Computed values

compound & symmetry & method & mean density of states in a window of roughly ±0.4 eV centred on E$_F$ [states/eV per atom] \\
\hline
Ga$_2$PdRhLa & P4/nmm, tetragonal & r²SCAN+D3(BJ) & 0.499 \\